{"formula": "FeCoMnNi", "sg": "Pmmm", "case": "+1% uniaxial strain along [100]", "xc": "DFT (LDA)", "net magnetic moment μ [μB/atom]": 1.0, "experiment": "unstrained FeCoMnNi (fcc, Fm-3m): saturation moment per atom = 0.19 μB (as-cast, not at 0 K)"}
{"formula": "hcp cobalt", "sg": "P63/mmc", "case": "-1% uniaxial strain along [0001]", "xc": "DFT (PBE)", "net magnetic moment μ [μB/atom]": 1.6, "experiment": "unstrained Co (P63/mmc): saturation moment per atom = 1.72 μB (from saturation magnetisation)"}
{"formula": "BaSrLaRuO6", "sg": "R3", "xc": "WC", "net magnetic moment μ [μB/atom]": 0.3}
{"formula": "VHfS2Se2", "case": "sheet, +1% biaxial strain in its plane", "xc": "DFT (PBEsol)", "net magnetic moment μ [μB/atom]": 0.2}
{"formula": "NiRu", "sg": "P4/mmm", "case": "on the lattice of NiFe", "xc": "WC", "net magnetic moment μ [μB/atom]": 0.0}
{"formula": "Fe3NiB4", "sg": "Pm", "case": "+2.4% biaxial strain in the (010) plane, other dimensions held", "xc": "DFT (PBE)", "net magnetic moment μ [μB/atom]": 0.4}
{"formula": "chromium(II) orthosilicate", "sg": "Fddd", "case": "+3% uniaxial strain along [001]", "xc": "DFT (PBE)", "net magnetic moment μ [μB/atom]": 0.0}
{"formula": "ordered MnHf0.5Ti0.5O3", "sg": "R3", "xc": "DFT (PBEsol)", "net magnetic moment μ [μB/atom]": 0.0}
{"formula": "Fe4Co3Ni", "sg": "P4/mmm", "case": "P4/mmm order with 33% unlike pairs", "xc": "RPBE", "net magnetic moment μ [μB/atom]": 2.1}
{"formula": "Ba3Ru2MnO9", "sg": "P63/mmc", "xc": "PBE+U", "net magnetic moment μ [μB/atom]": 0.0}
{"formula": "hcp Ni", "sg": "P63/mmc", "case": "spins alternating (11-20) planes", "xc": "DFT (PBE)", "net magnetic moment μ [μB/atom]": 0.0, "experiment": "Ni (fcc, Fm-3m): saturation moment per atom = 0.6 μB"}
{"formula": "TaVO4", "sg": "Pmmm", "xc": "DFT (r2SCAN)", "net magnetic moment μ [μB/atom]": 0.3}
{"formula": "MnGa2O4", "sg": "Fd-3m", "xc": "PBEsol+U", "net magnetic moment μ [μB/atom]": 0.0}
{"formula": "Bi2FeAlO6", "sg": "R-3", "case": "-2% biaxial strain in the (0001) plane", "xc": "DFT (r2SCAN)", "net magnetic moment μ [μB/atom]": 0.5}
{"formula": "TiNb3Co4", "sg": "P4/mmm", "case": "+2% biaxial strain in the (001) plane, other dimensions held", "xc": "PW91", "net magnetic moment μ [μB/atom]": 0.8}
{"formula": "Co3Pt2Ni3", "sg": "Pm", "case": "+4.5% uniaxial strain along [010], other dimensions held", "xc": "DFT (PBEsol)", "net magnetic moment μ [μB/atom]": 1.0}